Calculated properties

When Sr2ZnSnN (P21/m) is calculated with r2SCAN+rVV10, the average Bader charge of Sr is 1.41 e, the average Bader charge of Zn is 0.06 e, the average Bader charge of Sn is -1.09 e and the average Bader charge of N is -1.78 e. When Ca2AgSi (Fm-3m) is calculated with r2SCAN meta-GGA, the average Bader charge of Ca is 1.35 e, the average Bader charge of Ag is -0.92 e and the average Bader charge of Si is -1.77 e.